DFT-r2SCAN run on rhombohedral Cs₃NaIrO₆ (R3̄c) finished: elastic constant (C11) = 61.8 GPa, elastic constant (C12) = 32.7 GPa, elastic constant (C13) = 18.1 GPa, elastic constant (C33) = 77.2 GPa, elastic constant (C44) = 15.3 GPa, elastic constant (C14) = -2.1 GPa
DFT-r2SCAN run on tetragonal Pt₂MnGa (I4/mmm) finished: elastic constant (C11) = 227 GPa, elastic constant (C12) = 196 GPa, elastic constant (C13) = 148 GPa, elastic constant (C33) = 278 GPa, elastic constant (C44) = 74.1 GPa, elastic constant (C66) = 128 GPa
DFT-r2SCAN run on tetragonal HgBeS₂ (P4̄m2) finished: elastic constant (C11) = 120 GPa, elastic constant (C12) = 35.0 GPa, elastic constant (C13) = 62.7 GPa, elastic constant (C33) = 121 GPa, elastic constant (C44) = 36.2 GPa, elastic constant (C66) = 20.7 GPa
DFT-r2SCAN run on monoclinic Y₂Ag₂Zn₃ (C2/m) finished: elastic constant (C44) = 44.3 GPa, elastic constant (C55) = 24.7 GPa, elastic constant (C66) = 29.3 GPa, elastic constant (C15) = 4.6 GPa, elastic constant (C25) = -3.9 GPa, elastic constant (C35) = -4.8 GPa